wurtzite ZnO with 33.3% Mg on the cation sublattice, (0001) film, +1% biaxial strain, one Zn₃₂Mg₁₆O₄₈ SQS, lowest-barrier unconstrained switching path found, 48 f.u. / HSE06 on r2SCAN+rVV10 geometries / computed bandgap (at the transition state) 3.4 eV
wurtzite AlN with 33.3% Lu on the cation sublattice, (0001) film, biaxial strain ε = -1%, one quasi-random cation arrangement in an Al₃₂Lu₁₆N₄₈ cell / LDA (remark: the same calculation in HSE06 missed its lab check) / computed bandgap (counting any defect levels) 3.2 eV
a (100) superlattice of rutile TiO2 and SnO2, 2 and 2 cation planes in turn, stress-free, space group Pc / PBEsol (remark: not checked against measurements) / computed bandgap 2.1 eV
HfO₂, tetragonal, S.G. P42/nmc, 6.25% of cation sites occupied by Si, lattice-matched to the polar phase's (001) plane under -3% biaxial strain, own minimum-energy orientation, cation disorder from a single Hf₃₀Si₂O₆₄ SQS / r2SCAN+rVV10 (remark: not checked against measurements; the tetragonal cell is distorted, and is tetragonal only on average) / computed bandgap (counting any defect levels) 4.9 eV
wurtzite AlN with 16.7% Zn and 16.7% Ti on the cation sublattice, (0001) film, biaxial strain ε = +2%, one quasi-random cation arrangement in an Al₃₂Zn₈Ti₈N₄₈ cell / PBEsol (remark: the same calculation in HSE06 missed its lab check) / computed bandgap (counting any defect levels) 1.4 eV
(112̄0) 180° domain wall in wurtzite MgSe, armchair wall separating inversion domains / HSE06 on r2SCAN+rVV10 geometries (remark: not checked against measurements; small changes of the gap are unreliable) / computed bandgap (of a single domain, on the supercell's k-mesh) 3.6 eV / computed bandgap (with the walls, on the supercell's k-mesh) 3.6 eV / valence band edge relative to the single-domain value 0.08 eV / conduction band edge energy referenced to the single-domain conduction band edge 0.02 eV
wurtzite GaN with Y on 8.33% of the cation sites, (0001) film at 0% biaxial strain, one quasi-random Ga44Y4N48 cell, lowest unconstrained path found for polarization reversal in 48 formula units / HSE06 on r2SCAN+rVV10 geometries / computed bandgap (at the transition state) 3.0 eV
wurtzite GaN with 8.33% Dy on the cation sublattice, zero stress, single Ga₄₄Dy₄N₄₈ SQS, lowest-energy unconstrained switching path found, 48 f.u. reversed / HSE06 on r2SCAN+rVV10 geometries (remark: 4f levels left out) / computed bandgap (at the transition state) 3.0 eV
wurtzite-type GaN containing O at 6.25% of anion sites and charge-balancing cation vacancies at 2.08% of cation sites, Ga₄₇N₄₅O₃ supercell, zero stress / HSE06 on r2SCAN+rVV10 geometries (remark: this method missed its lab check) / computed bandgap (counting any defect levels) 2.8 eV
a bilayer of WSSe (Se-W-S from the bottom) on MoSe2 in AbA CbC stacking, sites lettered from the bottom, anions in capitals, strained to a common lattice / HSE06 on r2SCAN+rVV10 geometries (remark: not checked against measurements) / computed bandgap 1.8 eV
ZrO₂ + 6.25 at.% Si (cation basis), orthorhombic Pbca, antipolar, lattice-matched to the polar phase's (111) plane under +3% biaxial strain, own minimum-energy orientation, cation disorder from a single Zr₃₀Si₂O₆₄ SQS / HSE06 on r2SCAN+rVV10 geometries (remark: not checked against measurements) / computed bandgap (counting any defect levels) 5.0 eV
wurtzite Al0.67Sc0.33N with Mg on 6.25% of the cation sites and compensating vacancies on 2.08% of the N sites, stress-free, one quasi-random Al29Sc16Mg3N47 cell / HSE06 (remark: this method missed its lab check) / computed bandgap (counting any defect levels) 2.6 eV
ZrO₂:La (Pca2₁, 6.25% cation-site substitution, 1.56% of O sites vacant for charge balance), (111) film, biaxial strain ε = -3%, one quasi-random cation arrangement in a Zr₃₀La₂O₆₃ cell / r²SCAN (remark: not checked against measurements) / computed bandgap (counting any defect levels) 4.1 eV
monoclinic P21/c Hf₀.₅Zr₀.₅O₂ doped with 6.25% Ti on the cation sites, lattice-matched to the polar phase's (001) plane under +3% biaxial strain, own minimum-energy orientation, cation disorder from a single Hf₁₅Zr₁₅Ti₂O₆₄ SQS / HSE06 on r2SCAN+rVV10 geometries (remark: not checked against measurements) / computed bandgap (counting any defect levels) 4.7 eV
anatase TiO₂:Zr (1 Zr_Ti per 16 f.u.), relaxed to zero stress, P4̄m2 symmetry / LDA (remark: not checked against measurements) / computed bandgap 2.1 eV
Hf₀.₅Zr₀.₅O₂:In (Pca2₁, 12.5% cation-site substitution, 3.12% of O sites vacant for charge balance), σ = 0, single SQS configuration, Hf₁₄Zr₁₄In₄O₆₂ / HSE06 (remark: not checked against measurements) / computed bandgap (counting any defect levels) 4.8 eV
Yb-doped tetragonal (P42/nmc) Hf₀.₅Zr₀.₅O₂ with Yb on 12.5% of cation sites and compensating vacancies on 3.12% of O sites, σ = 0, single SQS configuration, Hf₁₄Zr₁₄Yb₄O₆₂ / r²SCAN (remark: not checked against measurements; the tetragonal cell is distorted, and is tetragonal only on average; 4f levels left out) / computed bandgap (counting any defect levels) 4.5 eV
polar orthorhombic (Pca21) ZrO2 with Ta on 12.5% of the cation sites and N on 6.25% of the anion sites, stress-free, one quasi-random Zr28Ta4O60N4 cell / r2SCAN+rVV10 (remark: not checked against measurements) / computed bandgap (counting any defect levels) 3.5 eV
rock-salt MgO with 1 Be for Mg in 16 formula units, (001) film at +2% biaxial strain, space group Cm / HSE06 on r2SCAN+rVV10 geometries (remark: not checked against measurements) / computed bandgap 6.2 eV
rutile-type TiO₂, (110) film at +2% biaxial strain, space group Ima2 / DD-PBE0 on r2SCAN+rVV10 geometries (remark: not checked against measurements) / computed bandgap 3.1 eV
bilayer of α-In2Se3 (fourfold side down) in AbBcA CbBaC stacking, registry given bottom first, anions in caps / HSE06 on r2SCAN+rVV10 geometries (remark: not checked against measurements; a layer's own planes slip at some shifts, so it may keep its form only by symmetry) / computed bandgap 0.2 eV
HfO₂ + 6.25 at.% Ti (cation basis), orthorhombic Pbca, antipolar, lattice-matched to the polar phase's (111) plane under -3% biaxial strain, own minimum-energy orientation, cation disorder from a single Hf₃₀Ti₂O₆₄ SQS / HSE06 on r2SCAN+rVV10 geometries (remark: not checked against measurements) / computed bandgap (counting any defect levels) 4.8 eV
polar orthorhombic ZrO₂ (space group Pca2_1) with 6.25% of the cations replaced by Ga and 6.25% by Ta, σ = 0, single SQS configuration, Zr₂₈Ga₂Ta₂O₆₄ / HSE06 (remark: not checked against measurements) / computed bandgap (counting any defect levels) 5.4 eV
tetragonal (P42/nmc) Hf0.5Zr0.5O2 with S on 3.12% of the anion sites, σ = 0, single SQS configuration, Hf₁₆Zr₁₆O₆₂S₂ / HSE06 on r2SCAN+rVV10 geometries (remark: not checked against measurements; the tetragonal cell is distorted, and is tetragonal only on average) / computed bandgap (counting any defect levels) 4.2 eV
wurtzite AlN with 25% Sc on the cation sublattice, (0001) film, biaxial strain ε = 0%, one quasi-random cation arrangement in an Al₃₆Sc₁₂N₄₈ cell / HSE06 on r2SCAN+rVV10 geometries (remark: this method missed its lab check) / computed bandgap (counting any defect levels) 4.8 eV
Pca2_1 HfO₂:(Al,Sc) with 3.12% Al and 3.12% Sc on the cation sublattice and 1.56% charge-compensating V_O on the O sublattice, zero stress, single Hf₃₀AlScO₆₃ SQS, homogeneous polarization switching via Pbcm, O ions crossing the cation planes / HSE06 on r2SCAN+rVV10 geometries / computed bandgap (at the transition state) 5.0 eV
perovskite SrHfO3 with 4 Ba for Sr in 8 formula units, one quasi-random cell, stress-free, space group Pmm2 / HSE06 on r2SCAN+rVV10 geometries (remark: not checked against measurements) / computed bandgap 5.5 eV
(Al, Ta) co-doped monoclinic ZrO₂ (P21/c) with 6.25% Al and 6.25% Ta on the cation sites, σ = 0, single SQS configuration, Zr₂₈Al₂Ta₂O₆₄ / PBEsol (remark: not checked against measurements) / computed bandgap (counting any defect levels) 3.5 eV
a 4-layer stack of WS2 in AbA CaC AbA BcB stacking, sites lettered from the bottom, anions in capitals / rev-vdW-DF2 (remark: not checked against measurements) / computed bandgap 1.1 eV
monoclinic (P21/c) ZrO2 with La on 6.25% of the cation sites, Si on 3.12% of the cation sites and compensating vacancies on 1.56% of the O sites, stress-free, one quasi-random Zr29La2SiO63 cell / HSE06 on r2SCAN+rVV10 geometries (remark: not checked against measurements; the monoclinic phase is strongly distorted) / computed bandgap (counting any defect levels) 5.5 eV
monoclinic (P21/c) HfO2 with La on 6.25% of the cation sites and compensating vacancies on 1.56% of the O sites, stress-free, one quasi-random Hf30La2O63 cell / r²SCAN (remark: not checked against measurements) / computed bandgap (counting any defect levels) 4.1 eV
ZrO₂ + 37.5 at.% Sn (cation basis), orthorhombic Pbca, antipolar, σ = 0, single SQS configuration, Zr₂₀Sn₁₂O₆₄ / LDA (remark: not checked against measurements) / computed bandgap (counting any defect levels) 3.0 eV